Relaxed structures from a DFT study of Zr on Si's site at the 30° Shockley partial in Si (Fd-3m)

They can include metastable forms and reference structures, such as a clean host or a free molecule. Learned potentials proposed many of the starting structures, and made any amorphous part.

The defect in the perfect supercell (Si575Zr, charge -2), relaxed in r2SCAN:
576
Lattice="20.0042 -18.8602 0 20.0042 18.8602 0 0 0 15.3993" pbc="T T T"
Si 20.005 -16.502 0.001
Si 22.227 -15.718 0.002
Si 15.559 -13.356 0.002
Si 22.226 -13.36 0.002
Si 17.782 -12.572 0.001
Si 24.447 -12.576 0.002
Si 11.114 -10.214 0.001
Si 17.782 -10.215 0.001
Si 24.447 -10.217 0.001
Si 13.336 -9.429 0.001
Si 20.004 -9.43 0.001
Si 26.668 -9.431 0.001
Si 13.336 -7.072 0.001
Si 20.001 -7.073 0
Si 26.631 -7.07 0.022
Si 8.892 -6.286 0.001
Si 15.558 -6.287 0.001
Si 22.221 -6.287 0
Si 28.843 -6.287 0.022
Si 8.892 -3.928 0.001
Si 15.559 -3.93 0.001
Si 22.225 -3.929 0
Si 35.563 -3.927 0.002
Si 4.446 -3.144 0
Si 11.114 -3.144 0.001
Si 17.782 -3.146 0
Si 24.447 -3.142 0
Si 31.093 -3.088 0.03
Si 4.446 -0.786 0.001
Si 11.115 -0.786 0.001
Si 17.782 -0.789 0
Si 24.448 -0.785 0
Si 37.789 -0.783 0.001
Si 31.099 -0.742 0.025
Si 0.003 0 0.002
Si 6.669 -0.002 0.001
Si 13.337 -0.002 0.001
Si 20.004 -0.001 0
Si 26.67 0.003 0.001
Si 33.339 0.006 0
Si 6.668 2.355 0.001
Si 13.337 2.356 0
Si 20.004 2.356 0
Si 26.67 2.361 0.001
Si 33.34 2.362 0.001
Si 8.891 3.139 0.002
Si 15.561 3.137 0
Si 22.226 3.143 0
Si 35.564 3.148 0.001
Si 28.891 3.151 0.001
Si 8.89 5.496 0
Si 15.561 5.492 0.002
Si 22.226 5.501 0
Si 28.893 5.507 0
Si 11.114 6.284 0.002
Si 17.782 6.284 0
Si 24.449 6.288 0
Si 31.117 6.289 0.001
Si 11.112 8.641 0.004
Si 17.784 8.643 0
Si 24.45 8.646 0
Si 13.355 9.378 0.027
Si 20.006 9.43 0
Si 26.672 9.433 0
Si 20.011 11.788 0
Si 26.674 11.79 0
Si 15.615 12.574 0.022
Si 22.232 12.573 -0.001
Si 22.227 14.931 0
Si 17.783 15.718 0.001
Si 13.457 11.705 0.184
Si 18.892 -15.717 1.926
Si 18.891 -13.36 1.927
Si 25.561 -13.36 1.926
Si 14.447 -12.57 1.927
Si 21.113 -12.575 1.927
Si 14.447 -10.214 1.926
Si 21.113 -10.218 1.926
Si 27.781 -10.217 1.924
Si 10.002 -9.428 1.925
Si 16.67 -9.429 1.926
Si 23.334 -9.432 1.926
Si 10.004 -7.071 1.925
Si 16.668 -7.072 1.926
Si 23.316 -7.074 1.933
Si 30.001 -7.076 1.921
Si 12.225 -6.286 1.925
Si 18.891 -6.288 1.925
Si 25.53 -6.286 1.939
Si 5.558 -3.927 1.925
Si 12.225 -3.929 1.926
Si 18.893 -3.932 1.925
Si 25.555 -3.928 1.927
Si 32.23 -3.925 1.921
Si 7.78 -3.143 1.926
Si 14.448 -3.144 1.925
Si 21.115 -3.145 1.925
Si 27.779 -3.141 1.924
Si 34.451 -3.141 1.924
Si 1.115 -0.784 1.926
Si 7.78 -0.787 1.926
Si 14.448 -0.787 1.925
Si 21.115 -0.787 1.925
Si 27.78 -0.781 1.927
Si 34.451 -0.783 1.924
Si 3.336 0.001 1.927
Si 10.003 -0.002 1.926
Si 16.672 -0.005 1.925
Si 23.337 0 1.925
Si 29.994 0.032 1.942
Si 36.674 0.001 1.925
Si 3.335 2.358 1.926
Si 10.003 2.354 1.926
Si 16.672 2.352 1.926
Si 23.338 2.358 1.924
Si 29.998 2.382 1.935
Si 36.674 2.358 1.926
Si 5.558 3.143 1.926
Si 12.226 3.138 1.927
Si 18.893 3.141 1.925
Si 25.559 3.145 1.925
Si 32.227 3.149 1.927
Si 12.227 5.494 1.927
Si 18.894 5.499 1.925
Si 25.56 5.503 1.924
Si 32.228 5.505 1.926
Si 7.78 6.285 1.925
Si 14.459 6.255 1.94
Si 21.116 6.287 1.924
Si 27.782 6.292 1.925
Si 14.462 8.601 1.944
Si 21.118 8.644 1.924
Si 27.783 8.648 1.925
Si 10 9.428 1.926
Si 16.674 9.427 1.926
Si 23.339 9.431 1.925
Si 16.714 11.788 1.941
Si 23.343 11.789 1.925
Si 18.925 12.574 1.939
Si 25.563 12.576 1.925
Si 18.898 14.932 1.926
Si 21.119 15.719 1.926
Si 32.224 -6.285 1.96
Si 26.67 -9.429 3.849
Si 26.665 -7.071 3.849
Si 8.895 -6.285 3.849
Si 15.556 -6.287 3.85
Si 28.89 -6.287 3.846
Si 15.559 -3.931 3.85
Si 28.893 -3.928 3.847
Si 35.563 -3.929 3.849
Si 17.781 -3.148 3.849
Si 31.116 -3.139 3.847
Si 17.783 -0.792 3.848
Si 37.786 -0.786 3.85
Si 20.003 -0.002 3.849
Si 33.338 0.002 3.85
Si 20.004 2.356 3.849
Si 22.226 3.144 3.849
Si 8.892 5.5 3.85
Si 22.227 5.501 3.848
Si 11.115 6.285 3.85
Si 24.449 6.289 3.849
Si 11.114 8.644 3.85
Si 17.784 8.642 3.85
Si 24.451 8.646 3.849
Si 13.337 9.427 3.848
Si 26.673 9.435 3.849
Si 26.677 11.791 3.848
Si 15.56 12.573 3.846
Si 17.782 15.716 3.849
Si 20.005 -16.503 3.851
Si 22.227 -15.717 3.851
Si 15.557 -13.359 3.851
Si 22.227 -13.36 3.851
Si 17.78 -12.574 3.851
Si 24.45 -12.574 3.851
Si 11.114 -10.213 3.851
Si 17.78 -10.217 3.851
Si 24.448 -10.216 3.85
Si 13.336 -9.429 3.851
Si 20.002 -9.432 3.851
Si 13.335 -7.072 3.85
Si 19.994 -7.074 3.853
Si 22.212 -6.287 3.856
Si 8.893 -3.928 3.85
Si 22.223 -3.929 3.851
Si 4.449 -3.142 3.851
Si 11.115 -3.144 3.851
Si 24.445 -3.141 3.851
Si 4.449 -0.785 3.851
Si 11.115 -0.787 3.851
Si 24.446 -0.784 3.851
Si 31.114 -0.78 3.85
Si 0.001 -0.001 3.85
Si 6.67 0 3.851
Si 13.338 -0.003 3.851
Si 26.667 0.003 3.851
Si 6.67 2.358 3.851
Si 13.338 2.353 3.851
Si 26.669 2.361 3.851
Si 33.338 2.359 3.851
Si 8.892 3.143 3.85
Si 15.564 3.127 3.856
Si 35.562 3.143 3.851
Si 28.887 3.16 3.857
Si 15.568 5.48 3.861
Si 28.89 5.513 3.854
Si 17.785 6.283 3.851
Si 31.116 6.29 3.851
Si 20.009 9.429 3.851
Si 13.331 11.789 3.868
Si 20.026 11.787 3.86
Si 22.243 12.575 3.855
Si 22.231 14.932 3.851
Si 18.892 -15.717 5.775
Si 18.892 -13.36 5.776
Si 25.562 -13.359 5.775
Si 14.445 -12.573 5.776
Si 21.115 -12.574 5.776
Si 14.446 -10.216 5.776
Si 21.114 -10.217 5.775
Si 27.783 -10.215 5.774
Si 10.002 -9.427 5.775
Si 16.668 -9.431 5.776
Si 23.336 -9.43 5.775
Si 10.003 -7.07 5.776
Si 16.662 -7.073 5.775
Si 23.332 -7.072 5.775
Si 30.003 -7.071 5.772
Si 12.225 -6.286 5.776
Si 18.882 -6.289 5.775
Si 25.556 -6.287 5.774
Si 32.226 -6.286 5.774
Si 5.561 -3.927 5.775
Si 12.225 -3.93 5.776
Si 18.89 -3.932 5.775
Si 25.559 -3.929 5.774
Si 32.226 -3.927 5.774
Si 7.783 -3.142 5.775
Si 14.448 -3.146 5.775
Si 21.112 -3.144 5.774
Si 27.783 -3.143 5.773
Si 34.45 -3.143 5.773
Si 1.113 -0.785 5.775
Si 7.782 -0.785 5.776
Si 14.449 -0.79 5.775
Si 21.113 -0.787 5.774
Si 27.782 -0.785 5.774
Si 34.45 -0.785 5.774
Si 3.335 0.001 5.775
Si 10.004 0 5.776
Si 16.674 -0.013 5.775
Si 23.334 0.002 5.774
Si 30.003 0.005 5.774
Si 36.673 -0.001 5.775
Si 16.677 2.34 5.775
Si 3.335 2.358 5.775
Si 10.004 2.357 5.775
Si 23.336 2.359 5.774
Si 30.003 2.364 5.775
Si 36.674 2.357 5.775
Si 5.558 3.144 5.775
Si 12.227 3.141 5.775
Si 18.895 3.139 5.774
Si 25.557 3.147 5.774
Si 32.226 3.146 5.775
Si 12.227 5.499 5.774
Si 18.898 5.497 5.774
Si 25.559 5.505 5.775
Si 32.227 5.503 5.776
Si 7.781 6.287 5.775
Si 14.451 6.281 5.775
Si 21.119 6.284 5.774
Si 27.778 6.299 5.775
Si 14.448 8.641 5.774
Si 21.121 8.642 5.774
Si 27.782 8.654 5.775
Si 10.002 9.431 5.774
Si 16.671 9.429 5.773
Si 23.342 9.431 5.775
Si 16.672 11.788 5.772
Si 23.356 11.789 5.775
Si 18.898 12.573 5.773
Si 25.573 12.576 5.775
Si 18.895 14.931 5.774
Si 21.117 15.717 5.775
Si 20.005 -16.503 7.7
Si 22.228 -15.717 7.7
Si 15.557 -13.359 7.7
Si 22.227 -13.36 7.7
Si 17.78 -12.574 7.7
Si 24.45 -12.574 7.7
Si 11.113 -10.213 7.7
Si 17.78 -10.217 7.7
Si 24.448 -10.216 7.699
Si 13.336 -9.429 7.701
Si 20.002 -9.431 7.7
Si 26.67 -9.429 7.699
Si 13.335 -7.072 7.701
Si 19.993 -7.074 7.696
Si 26.665 -7.071 7.698
Si 8.895 -6.285 7.702
Si 15.556 -6.287 7.702
Si 22.211 -6.286 7.692
Si 28.89 -6.287 7.699
Si 8.893 -3.929 7.701
Si 15.558 -3.931 7.701
Si 22.223 -3.929 7.698
Si 28.893 -3.928 7.699
Si 35.563 -3.929 7.697
Si 4.449 -3.142 7.699
Si 11.115 -3.144 7.7
Si 17.781 -3.148 7.702
Si 24.445 -3.141 7.697
Si 31.116 -3.139 7.7
Si 4.448 -0.785 7.7
Si 11.115 -0.788 7.7
Si 17.783 -0.792 7.702
Si 24.445 -0.784 7.697
Si 31.113 -0.779 7.698
Si 37.787 -0.786 7.7
Si 0.001 -0.001 7.7
Si 6.67 0 7.7
Si 13.338 -0.004 7.7
Si 20.003 -0.002 7.7
Si 26.667 0.004 7.696
Si 33.338 0.002 7.699
Si 6.67 2.358 7.7
Si 13.338 2.353 7.699
Si 20.004 2.356 7.7
Si 26.669 2.362 7.698
Si 33.339 2.359 7.7
Si 8.892 3.143 7.7
Si 15.564 3.128 7.694
Si 22.226 3.143 7.7
Si 35.562 3.143 7.7
Si 28.888 3.159 7.693
Si 8.892 5.501 7.7
Si 15.568 5.481 7.689
Si 22.227 5.501 7.701
Si 28.89 5.513 7.697
Si 11.115 6.285 7.699
Si 17.785 6.283 7.697
Si 24.449 6.289 7.7
Si 31.116 6.29 7.7
Si 11.114 8.643 7.698
Si 17.785 8.642 7.697
Si 24.451 8.646 7.7
Si 13.337 9.428 7.7
Si 20.009 9.429 7.697
Si 26.673 9.435 7.702
Si 13.335 11.79 7.679
Si 20.025 11.787 7.688
Si 26.678 11.791 7.702
Si 15.562 12.573 7.698
Si 22.242 12.575 7.693
Si 22.232 14.932 7.699
Si 17.783 15.716 7.699
Si 18.892 -15.717 9.625
Si 18.891 -13.36 9.625
Si 25.561 -13.36 9.625
Si 14.447 -12.57 9.625
Si 21.113 -12.575 9.624
Si 14.447 -10.214 9.625
Si 21.113 -10.218 9.624
Si 27.781 -10.217 9.624
Si 10.002 -9.428 9.626
Si 16.67 -9.43 9.625
Si 23.334 -9.431 9.623
Si 10.004 -7.071 9.627
Si 16.668 -7.073 9.626
Si 23.315 -7.074 9.614
Si 30.003 -7.076 9.625
Si 12.225 -6.286 9.627
Si 18.89 -6.289 9.625
Si 25.528 -6.286 9.607
Si 32.225 -6.284 9.586
Si 5.558 -3.927 9.625
Si 12.225 -3.929 9.626
Si 18.893 -3.932 9.626
Si 25.556 -3.928 9.62
Si 32.231 -3.924 9.624
Si 7.78 -3.143 9.625
Si 14.448 -3.145 9.626
Si 21.114 -3.144 9.624
Si 27.779 -3.139 9.622
Si 34.452 -3.141 9.621
Si 1.114 -0.784 9.624
Si 7.78 -0.787 9.625
Si 14.448 -0.788 9.626
Si 21.115 -0.787 9.624
Si 27.78 -0.78 9.62
Si 34.451 -0.783 9.624
Si 3.336 0.001 9.624
Si 10.003 -0.002 9.625
Si 16.672 -0.005 9.625
Si 23.337 0 9.624
Si 29.993 0.032 9.607
Si 36.675 0.001 9.624
Si 3.335 2.358 9.625
Si 10.003 2.354 9.624
Si 16.672 2.352 9.624
Si 23.338 2.358 9.624
Si 29.999 2.382 9.615
Si 36.674 2.358 9.625
Si 5.558 3.143 9.625
Si 12.226 3.138 9.624
Si 18.893 3.141 9.624
Si 25.559 3.145 9.624
Si 32.227 3.149 9.623
Si 12.227 5.494 9.623
Si 18.894 5.498 9.624
Si 25.56 5.503 9.625
Si 32.228 5.506 9.625
Si 7.78 6.286 9.625
Si 14.459 6.256 9.61
Si 21.116 6.286 9.625
Si 27.781 6.292 9.625
Si 14.462 8.603 9.605
Si 21.117 8.644 9.624
Si 27.783 8.648 9.626
Si 10.001 9.428 9.623
Si 16.675 9.427 9.621
Si 23.339 9.432 9.624
Si 16.713 11.789 9.604
Si 23.343 11.789 9.624
Si 18.924 12.574 9.609
Si 25.564 12.576 9.625
Si 18.898 14.932 9.622
Si 21.119 15.718 9.623
Si 13.448 11.699 11.366
Si 20.006 -16.502 11.549
Si 22.227 -15.718 11.549
Si 15.559 -13.356 11.549
Si 22.226 -13.36 11.549
Si 24.447 -12.576 11.549
Si 24.447 -10.217 11.549
Si 26.668 -9.43 11.549
Si 26.629 -7.069 11.524
Si 22.221 -6.287 11.549
Si 28.838 -6.282 11.517
Si 22.225 -3.929 11.549
Si 28.888 -3.922 11.549
Si 35.564 -3.927 11.543
Si 4.446 -3.144 11.55
Si 17.782 -3.146 11.55
Si 24.447 -3.143 11.547
Si 31.097 -3.089 11.519
Si 4.446 -0.787 11.55
Si 17.783 -0.789 11.55
Si 24.448 -0.785 11.548
Si 37.789 -0.783 11.549
Si 31.1 -0.744 11.524
Si 0.003 0 11.548
Si 6.668 -0.002 11.55
Si 20.004 -0.001 11.549
Si 26.67 0.003 11.548
Si 33.34 0.006 11.547
Si 13.337 2.356 11.55
Si 20.004 2.356 11.549
Si 26.67 2.36 11.549
Si 33.34 2.363 11.549
Si 8.891 3.139 11.549
Si 22.226 3.143 11.549
Si 35.564 3.148 11.549
Si 28.892 3.151 11.549
Si 8.889 5.495 11.549
Si 15.561 5.493 11.548
Si 22.226 5.501 11.549
Si 11.114 6.282 11.548
Si 17.782 6.284 11.549
Si 24.449 6.288 11.55
Si 11.111 8.64 11.545
Si 17.784 8.642 11.547
Si 24.45 8.646 11.55
Si 13.354 9.374 11.524
Si 20.006 9.43 11.548
Si 20.012 11.788 11.547
Si 15.61 12.572 11.521
Si 22.233 12.574 11.549
Si 22.228 14.931 11.549
Si 17.782 15.717 11.547
Si 17.782 -12.572 11.55
Si 11.114 -10.214 11.55
Si 17.782 -10.215 11.55
Si 13.336 -9.429 11.55
Si 20.004 -9.43 11.55
Si 13.336 -7.072 11.551
Si 20.001 -7.073 11.55
Si 8.892 -6.286 11.55
Si 15.558 -6.287 11.551
Si 8.892 -3.928 11.55
Si 15.559 -3.93 11.55
Si 11.114 -3.144 11.551
Si 11.115 -0.787 11.55
Si 13.337 -0.002 11.55
Si 6.668 2.355 11.55
Si 15.561 3.137 11.55
Si 28.893 5.507 11.551
Si 31.117 6.289 11.55
Si 26.672 9.433 11.55
Si 26.674 11.79 11.55
Si 18.902 -15.705 13.475
Si 18.898 -13.351 13.475
Si 25.546 -13.377 13.475
Si 14.447 -12.572 13.475
Si 21.119 -12.569 13.475
Si 27.759 -10.255 13.475
Si 14.447 -10.215 13.475
Si 21.117 -10.213 13.475
Si 10.002 -9.428 13.475
Si 16.67 -9.43 13.475
Si 23.339 -9.428 13.475
Si 29.774 -7.159 13.464
Si 10.003 -7.071 13.475
Si 16.668 -7.073 13.475
Si 23.334 -7.071 13.474
Si 12.225 -6.286 13.475
Si 18.89 -6.288 13.475
Si 25.555 -6.285 13.474
Zr 32.22 -6.27 13.477
Si 5.557 -3.928 13.475
Si 12.225 -3.929 13.475
Si 18.893 -3.931 13.475
Si 25.558 -3.928 13.473
Si 32.23 -3.669 13.477
Si 7.78 -3.143 13.475
Si 14.448 -3.144 13.475
Si 21.115 -3.144 13.474
Si 27.778 -3.138 13.473
Si 34.49 -3.094 13.472
Si 1.109 -0.789 13.475
Si 7.78 -0.786 13.475
Si 14.448 -0.787 13.475
Si 21.116 -0.787 13.474
Si 27.782 -0.781 13.474
Si 34.481 -0.748 13.473
Si 3.331 -0.005 13.475
Si 10.003 -0.001 13.475
Si 16.672 -0.004 13.474
Si 23.338 0 13.474
Si 30.002 0.009 13.473
Si 36.694 0.028 13.475
Si 3.328 2.35 13.475
Si 10.003 2.356 13.475
Si 16.672 2.352 13.475
Si 23.338 2.357 13.474
Si 30.004 2.365 13.475
Si 36.686 2.378 13.475
Si 5.549 3.13 13.475
Si 12.226 3.142 13.475
Si 18.893 3.141 13.474
Si 25.559 3.145 13.474
Si 32.228 3.146 13.475
Si 12.226 5.499 13.474
Si 18.893 5.499 13.474
Si 25.56 5.503 13.475
Si 32.228 5.504 13.475
Si 7.761 6.258 13.474
Si 14.452 6.28 13.475
Si 21.115 6.287 13.474
Si 27.781 6.292 13.475
Si 14.455 8.635 13.475
Si 21.117 8.645 13.474
Si 27.783 8.649 13.475
Si 9.971 9.377 13.474
Si 16.674 9.426 13.473
Si 23.339 9.431 13.474
Si 16.679 11.782 13.471
Si 23.343 11.789 13.474
Si 18.898 12.571 13.473
Si 25.563 12.576 13.475
Si 18.891 14.929 13.473
Si 21.113 15.714 13.474
Si 28.887 -3.925 15.396
